Calculated properties

Formula  Symmetry  Case  Method  Result
InSn3  P-4m2  -  PBEsol  magnetic moment 0.00 μ_B/atom
Cs2SiP2  Ibam  (010) slab  r²SCAN+rVV10  E_surf 0.22 J/m^2
Hf3Si  P4_2/n  -  r²SCAN  volumetric mass density 11.82 g/cc; decomposition energy (negative if stable) 39 meV atom⁻¹; energy of cohesion 6.49 eV/atom; total DOS at the Fermi energy 0.78 per eV per atom
In8W7Se14S8  P-6  -  HSE06  computed smallest valence-to-conduction band separation at the same k-point 0.91 eV; computed fundamental gap including spin–orbit effects 0.60 eV
Ag6Al5Si6BO24  P1  -  HSE06  computed energy band gap 4.00 eV
GdBi10CrGe12Te36  C2  -  r²SCAN+rVV10  volumetric mass density 6.38 g/cc; decomposition energy (negative if stable) 9 meV atom⁻¹; energy of cohesion 3.12 eV/atom
Hf7Ti2Bi6  P-3c1  -  r²SCAN  E_form -0.01 eV/atom
phenakite-type lithium orthomolybdate  -  -  r²SCAN  magnetic moment 0.00 μ_B/atom
K4HgMo3O12  C2/c  -  r²SCAN  magnetic moment 0.00 μ_B/atom
LuHfCuAl3  R3m  -  r²SCAN  magnetic moment 0.12 μ_B/atom
Zr6Sn2C  P2_1/c  -  r²SCAN  E_form -0.49 eV/atom
Sc2Te2Se  R-3m  -  r²SCAN  shear modulus 17 GPa; E 41 GPa
GdMgZn2N16H32Cl8  C2/m  -  r²SCAN+rVV10  E_form -0.55 eV/atom
Y2Os3Si5  Pnnm  -  r²SCAN  magnetic moment 0.00 μ_B/atom
HfNbC2  P4/nmm  -  r²SCAN  E_form -0.86 eV/atom
TiRe2  I4/mmm  (103) slab  r²SCAN  E_surf 3.18 J/m^2